DFT results

NbAu6Ni (P4/mmm, #123) / vdW-DF2 / theoretical band gap: 0.00 eV
Pd2CuIn4 (C2/m), at 1 GPa / vdW-DF2 / theoretical band gap: 0.00 eV